Computed values

Na2TaVO6 in R3 was studied in DFT-LDA, where its formation energy per atom equals -2.75 eV per atom. Within GGA-PBE, a S atom occupying a Cl lattice site in B1 silver monochloride (6.25% S-doped) is found to have a cell parameter a of 5.623 angstrom, an average bond length at the dopant site (6 nearest neighbors) of 2.548 angstrom and a ΔV/V (per-atom volumes) of 0.905 %. A sheet of Janus PtSSe in P3m1 (1 layer) was studied in r²SCAN (remark: doubtful), where its EA equals 4.89 eV. A neutral Al vacancy (next to 6 Al and 6 Ni) in Ni3Al5 in C2/m (32-atom cell, Al-rich) was studied in r²SCAN (remark: doubtful: it includes the strain energy of another functional's geometry), where its formation energy E_f equals 0.87 eV. A two-dimensional crystal of AgP2SbSe6 in C2 (1-layer) was studied in PBE+D3(BJ), where its EA equals 4.03 eV. LiSr2CoN2 in P42/mnm was studied in GGA-PBE, where its largest local spin magnetic moment μ_spin equals 1.478 μB. A Si atom occupying an As lattice site in In5GaN4As2 in P31m (sublattice concentration 1/6) was studied in GGA-PBEsol, where its substitution energy E_sub equals 1.53 eV. Within GGA-PBE, PdNiGe2 (100) in Pmn2_1 (5.3 Å thick film) is found to have a WF of 4.35 eV. Within GGA-PBE, Ba2Si3Ge (010) in Imm2 (4.7 Å thick film) (remark: doubtful: it includes the strain energy of another functional's geometry) is found to have a specific surface energy of 0.65 J m-2. Within r²SCAN, AgZn2 (10-10) in P6_3/mmc (13.1 Å thick film) is found to have a calculated E_gap of 0.00 eV. A Zn atom occupying a Na lattice site in NaScO2 in R-3m (+4.5% biaxial strain in the (0001) plane, 1/7 doping) was studied in GGA-PBEsol, where its calculated largest energy gap near the Fermi level equals 2.408 eV and its calculated energy gap between occupied and unoccupied states equals 0.000 eV. Within GGA-PBE, InGaN2 (110) in I-42d (6.8 Å thick film) is found to have an ionization energy of 5.38 eV. NaLiGe2Si2N6 in Cm was studied in GGA-PBE, where its polycrystalline longitudinal elastic wave velocity vl equals 8.402 km/s, its aggregate shear-wave velocity VS equals 4.914 km/s and its Debye temperature ΘD from the average sound velocity equals 722.6 K. A sheet of Sb2Se3 was studied in GGA-PBE, where its ionization energy equals 5.36 eV. Cd3Zn3Se2Te4 in P3m1 was studied in HSE06@PBE, where its calculated largest energy gap near the Fermi level equals 0.996 eV and its calculated energy gap between occupied and unoccupied states equals 0.996 eV. Within GGA-PBEsol, rhombohedral elemental antimony (0001) (7.3 Å thick film) is found to have an average nearest-neighbor distance ⟨dNN⟩ of 2.922 angstrom, a film thickness measured between the outermost atomic centers of 5.228 angstrom and a closest atom–atom distance of 2.922 angstrom. Ti4Co3IrSb4 in P-43m was studied in r²SCAN, where its formation energy per atom equals -0.73 eV per atom. Within MACE-MPA-0 (machine-learned potential), In4PAs2Sb in Pmm2 is found to have a B0 of 51 GPa. SnPb2SiGe4 in Amm2 was studied in r²SCAN, where its electronic DOS in a window of about ±0.4 eV centered on the Fermi energy equals 0.101 states/eV per atom, its highest Gamma-point phonon wavenumber of the calculated cell equals 337.9 cm^-1 and its enthalpy of mixing ΔH_mix from the Amm2 end members SnSi3Ge4 and SnPb3Ge4 equals 40.05 meV/atom. PtCu5 in P-3m1 was studied in MEAM (force field), where its atomic volume equals 12.6 Å3/atom. TaNbC2 in C2/m was studied in PET-MAD-S 1.6 (machine-learned potential), where its Hill shear modulus equals 132.8 GPa and its VRH Young's modulus equals 335.1 GPa. Within non-SCC DFTB+LJ (tight binding), the (110) surface of BN in F-43m (14.0 Å film) is found to have a specific surface energy of 1.73 J m-2. A neutral Cu-site vacancy in HgBa2CuO4 in P4/mmm (vs. pure elements, 32 atoms/cell) was studied in GGA-PBEsol, where its formation energy E_f equals 1.41 eV. B2 HfCo in Pm-3m was studied in GGA-PBEsol (remark: not the ground state), where its electronic DOS in a window of about ±0.4 eV centered on the Fermi energy equals 1.000 states/eV per atom and its spin polarisation of the electronic states near the Fermi level equals -5.13 %.